DFT results

Formula; Symmetry; Case; Theory; Remark; Result
ordered Ta0.5Nb0.5As1.25P0.75; Cm, No. 8; neutral point defect As_{i}, 36-atom supercell, elemental reference states; MS0; doubtful: it includes the strain energy of another functional's geometry; formation energy 4.22 eV
MoCo2Ni; I-4m2, No. 119; vanadium on the Mo site, 1 of 9 replaced; r²SCAN; doubtful: it includes the strain energy of another functional's geometry; substitution energy -0.81 eV
Hf5C3Sn2; P-1, No. 2; neutral point defect Sn_{Hf} (site 2 of 3), 30-atom supercell, elemental reference states; r²SCAN; -; formation energy 4.71 eV
(11-20)-oriented ordered Hf0.5Zr0.5Sb0.5As0.5 surface; P-3m1, No. 164; film thickness 5.8 Å; r²SCAN; -; density of states within about 0.2 eV of the Fermi level 0.442 states/eV per atom
Zr3NbCu2; P4/mmm, No. 123; -; WC; doubtful: it includes the strain energy of another functional's geometry; formation energy -0.05 eV per atom
ordered HfTa3Si0.5Ge1.5; C2, No. 5; -; SevenNet-0 (machine-learned potential); -; bulk modulus 191 GPa
SrCu2GeS4; P3221, No. 154; neutral point defect v_{S} (site 2 of 2), 24-atom supercell, elemental reference states; HSE06; doubtful: it includes the strain energy of another functional's geometry; formation energy 2.11 eV
(101)-oriented HfTa2Al2 surface; P4/mbm, No. 127; film thickness 10.8 Å; HISS; -; work function 3.89 eV
SrCa11; P4/mmm; neutral Ca vacancy (site 2 of 5), 24-atom cell; LDA; -; density of states within about 0.4 eV of the Fermi level 1.245 states/eV per atom
(010)-oriented ordered Cd0.5Zn0.5O surface; Pna21, No. 33; film thickness 3.4 Å; MACE-MPA-0+D3(BJ) (machine-learned potential); -; surface energy 0.90 J/m²
MoCo2Pt; -; (100) film, about 7 Å thick, with Rh for the outermost Co; TM; -; magnetic moment 0.32 μB per atom
InTe; Fm-3m; Hf substituting for In, 1 in 16; PBEsol; -; substitution energy -0.57 eV
Hf2SnS6; -; neutral point defect v_{Hf} in a sheet, supercell of 36 atoms; HSE06; -; "height between the outermost atoms 4.005 Å; mean outward shift of the defect site's first shell of neighbours -0.261 Å; largest shift of a host atom 0.770 Å"
CdHg2Te3; Pm, No. 6; point defect Tl_{Hg} (site 3 of 4), 1 of 8 replaced; SCAN+rVV10; doubtful: it includes the strain energy of another functional's geometry; substitution energy 0.49 eV
In4Si; P-1, No. 2; -; HISS; -; volume 24.9 Å³ per atom
Li2BaCd2Ge2; R-3m, No. 166; -; PBEsol; -; density of states within about 0.4 eV of the Fermi level 0.268 states/eV per atom
Sr3Zn3Ga; P-1; -; PBEsol; -; lowest optical phonon at the zone centre (negative if imaginary) 40.01 cm⁻¹
Ta5WAl2C4; P-3m1, No. 164; neutral point defect C_{Al}, 48-atom supercell, elemental reference states; PBEsol; -; formation energy 4.10 eV
Ge3Sb2Se3Te3; P1, No. 1; neutral point defect O_{i}, 33-atom supercell, elemental reference states; MACE-MPA-0 (machine-learned potential); doubtful: it includes the strain energy of another functional's geometry; formation energy -1.44 eV
Ba3WO5Cl2; P21/m, No. 11; neutral point defect Cu_{i}, 44-atom supercell, elemental reference states; r²SCAN; -; formation energy 3.56 eV
HfSnPt2Se8; P-1; Sb substituting for Sn, 1 in 4; rVV10; -; density of states within about 0.4 eV of the Fermi level 0.247 states/eV per atom
Cu4ZnAl; C2/m; (010) surface, 3.5 Å film; r2SCAN+D3(BJ); -; work function 4.48 eV
IrPb4; P4/nbm, No. 125; -; PET-MAD-S 1.6 (machine-learned potential); -; formation energy 0.02 eV per atom
ordered Cd0.25Zn0.75O; I-42m, No. 121; -; PBEsol; doubtful: the gap is so narrow that the bands may be inverted; hole mass (harmonic mean over directions) 0.169 m_e
Nb2CP MAX phase; -; neutral point defect v_{Nb}, supercell of 32 atoms; rev-vdW-DF2; -; density of states within about 0.4 eV of the Fermi level 0.283 states/eV per atom
TaSiTe; P4/nmm; neutral Si-on-Ta antisite, 24-atom cell; r2SCAN+rVV10; -; density of states within about 0.4 eV of the Fermi level 0.381 states/eV per atom
infinite-layer CaCuO2; -; point defect Ta_{Cu}, 1 of 8 replaced; PBEsol; -; substitution energy -3.69 eV
BeCdO2; I-42d, No. 122; point defect N_{O}, with 12.5% nitrogen; optB86b-vdW; doubtful; theoretical widest gap near the Fermi level 0.600 eV
HfSi2; C2/c, No. 15; point defect Gd_{Hf}, 1 of 10 replaced; r²SCAN; -; substitution energy 0.42 eV
HfVS2Se2; -; point defect Sb_{Se} (next to 2 Hf and 1 V) in a sheet, 1 of 12 replaced; PBEsol; doubtful: a label or description may not fit the structure that was computed; mean distance from the doped site to its 3 nearest neighbours 2.839 Å
Nb6Mo5Mn; Immm, No. 71; neutral point defect Mn_{Mo} (site 1 of 3), supercell of 24 atoms; PBEsol; -; density of states within about 0.4 eV of the Fermi level 0.678 states/eV per atom
In4GaAl2As7; Cm; neutral As vacancy (site 4 of 7), 42-atom cell, from the pure elements; r²SCAN; doubtful; formation energy 3.04 eV